Simulation summary

compound; symmetry; system; theory; remark; result
3R-NbSe2; R3m; -; rev-vdW-DF2; -; density of states within about 0.4 eV of the Fermi energy 0.742 states/eV per atom
CdHgS2; R-3m; substitutional Au impurity at the Hg site (AuHg), 1 in 7; SCAN+rVV10; doubtful; "net spin magnetic moment per cell 0.334 μ_B; maximum local spin moment 0.042 μ_B"
CaIrTa; P4/nmm; -; DFT (PBEsol); -; average volume per atom 22.9 Å^3/atom
Au2InZn2; I4/mmm; substitutional Pb impurity at the In site (PbIn), 1 in 5; rMS-RPBEl; doubtful: it includes the strain energy of another functional's geometry; energy of substitution 0.06 eV